Computed values

clean Mo(110) vs. amorphous SiO2 with 4.1 OH/nm², initial uptake of Mo(C6H6)2 after the inhibitor (dimethylamino)trimethylsilane (100 Pa; a layer with a one-molecule gap in each cell wherever it stays), precursor pressure of 10 Pa / transition-state theory on optB88-vdW//r2SCAN+rVV10 (no better than guessing on published processes) (remark: r2SCAN+rVV10 missed its lab check on sticking probabilities; first steps on ideal surfaces, not a film's selectivity; one patch of a glass that a learned potential made; the limits are for a further step that takes 1 s or no time; the slab has a lower form; this approach missed its lab check on selectivity; uptake on Mo(110) may be too high; uptake on SiO2 is rough) / lower bound on the orders of magnitude by which uptake is faster on Mo(110) than on SiO2 at 250 °C 15.6 / upper bound on log10 of the uptake-rate ratio, Mo(110) to SiO2, at 250 °C 16.6